At the HSEsol level, vysotskite (PdS) in P42/m shows a calculated minimum vertical gap between the valence and conduction bands of 1.15 eV. In the lab, it shows a band gap of 1.6 eV (approximate, n-type). According to r²SCANh, CdSiP$_2$ chalcopyrite (using the r²SCAN-relaxed structure) has a calculated minimum vertical gap between the valence and conduction bands of 2.07 eV. In the lab, it shows a smallest direct gap of 2.65 eV (chalcopyrite, 293 K, thermoreflectance). According to HSE06+D3, orthorhombic EuF$_3$ has a calculated minimum vertical gap between the valence and conduction bands of 5.06 eV. According to PBE0, tetragonal CsAuCl$_3$ perovskite in I4/mmm (geometry: r2SCAN-rVV10) has a calculated minimum vertical gap between the valence and conduction bands of 1.59 eV. At the BLYP level, TiCl$_4$ in P2$_1$/c (remark: it relaxed far from the starting structure) shows a calculated minimum vertical gap between the valence and conduction bands of 3.50 eV. According to B3LYP, ilmenite (FeTiO$_3$) has a calculated minimum vertical gap between the valence and conduction bands of 2.68 eV. According to DD-RSH-CAM, CsDyZnTe$_3$ in Cmcm (geometry: r2SCAN-rVV10) (remark: 4f levels left out) has a calculated minimum vertical gap between the valence and conduction bands of 2.49 eV. Experimentally, it has a band gap of 2.12 eV (approximate value). According to DD-RSH-CAM with spin-orbit coupling, CuP$_2$ in P2$_1$/c (using the r²SCAN-relaxed structure) has a calculated minimum vertical gap between the valence and conduction bands of 1.39 eV. According to HSE06 hybrid DFT, Ba$_2$ZnV$_2$O$_8$ in P2$_1$/c (using the r²SCAN-relaxed structure) has a calculated minimum vertical gap between the valence and conduction bands of 5.16 eV. According to G₀W₀@r²SCAN, orthorhombic BaBr$_2$ (geometry: r2SCAN-rVV10) has a calculated minimum vertical gap between the valence and conduction bands of 6.77 eV. At the HSEsol level, MoF$_5$ in C2/m (remark: it relaxed far from the starting structure) shows a calculated minimum vertical gap between the valence and conduction bands of 2.48 eV. At the r²SCAN0 level, Pb$_4$Ga$_4$GeS$_{12}$ in P$\bar{4}$2$_1$c shows a calculated minimum vertical gap between the valence and conduction bands of 4.20 eV. In the lab, it shows a band gap of 2.35 eV (tetragonal, approximate). At the HISS level, rocksalt BaS (geometry: r2SCAN-rVV10) shows a calculated minimum vertical gap between the valence and conduction bands of 3.61 eV. As measured, it has a smallest direct gap of 3.94 eV (NaCl structure, 2 K, at X). At the TASK level, La2ZrS5 in Pnma (on the r2SCAN structure) shows a calculated minimum vertical gap between the valence and conduction bands of 2.01 eV. At the LC-ωPBE level, Tl$_2$BiP$_2$S$_7$ in C2/c (geometry: r2SCAN-rVV10) shows a calculated minimum vertical gap between the valence and conduction bands of 7.32 eV. At the HSE06, corrected for spin-orbit coupling level, Sm$_4$GaSbS$_9$ in Aea2 (remark: 4f levels left out) shows a calculated minimum vertical gap between the valence and conduction bands of 3.07 eV. In experiments on it, the optical gap is 2.23 eV (orthorhombic).